Simulation summary

r2SCAN predicts that Br on N's site in Si2CN4 (Aea2) (on the 8b site with 1 C neighbours at a mean 1.21 Å) has a Bader charge on Br for defect charge state q = +2 of 0.44 e and a Bader charge on Br for defect charge state q = 0 of -0.72 e.